First-principles data

polar orthorhombic hafnia (space group Pca21), Ta-H pair (Ta_Hf–H_i), C1 geometry, q = -1
functional: DFT-r2SCAN
bond length r(H–Ta) in the defect centre: 1.811 Å
net μ_spin: 1 μB